With r2SCAN+U+rVV10 and HSE06, we obtain for C₃H₃MnNaO₆ (P2₁3, No. 198) a static dielectric constant of 4.1.

Calculations on Li₂Sn(OH)₆·2H₂O (P2₁/c, No. 14) with r2SCAN and r2SCAN+rVV10 yield a static dielectric constant of 5.6.

With r2SCAN meta-GGA, we obtain for BaPr₂PdO₅ (P4/mbm, No. 127) a static dielectric constant of 24.3.

With r2SCAN and HSE06, we obtain for CaCuGe2O6 (C2/c) a static dielectric constant of 10.2.

Calculations on BaCo(CO₃)F₂ (P6₃, No. 173) with r2SCAN+U and HSE06 yield a static dielectric constant of 9.9.

Calculations on Ag2GeTe2Se (Cmc21) with r2SCAN and r2SCAN+rVV10 yield a static dielectric constant of 15.9.

With r2SCAN and r2SCAN+rVV10, we obtain for Cs₂GeSe₄ (C2/m, No. 12) a static dielectric constant of 6.8.

Calculations on NZP-type CsHf₂(PO₄)₃ with r2SCAN meta-GGA yield a static dielectric constant of 8.7.